PtRh5Fe2 (space group I4/mmm, no. 139), +1.5% equibiaxial strain in (001)
functional: PBEsol
density of states within about 0.2 eV of the Fermi level: 0.999 states/eV per atom
spin polarisation near the Fermi level: 25.11 %
largest spin moment on one atom: 3.000 μB
energy relative to the unstrained cell: 6.188 meV/atom
mean in-plane stress, positive in tension: 4.847 GPa